amorphous In-Ga-Zn-O (In:Ga:Zn = 3:1:2), In atom (bonded to 5 O at 2.04 to 2.21 Å), quenched sample no. 6, free of defects
functional: LAK on r2SCAN geometries
remark: such values missed their lab check, which had only other elements; a learned potential made the glass
¹¹⁵In C_Q: -334 MHz

low-density a-InGaZnO$_{4}$ (ρ = 5.24 g/cm³), In atom (bonded to 5 O; 2.36 Å from the defect) at an O vacancy (charge +2; the missing O was bonded to 1 In and 2 Zn; nearest metals Zn at 2.2 Å, In at 2.4 Å, Zn at 3.0 Å, Ga at 3.1 Å and Ga at 3.2 Å)
functional: LAK on r2SCAN geometries
remark: such values missed their lab check, which had only other elements; a learned potential made the glass
¹¹⁵In C_Q: -307 MHz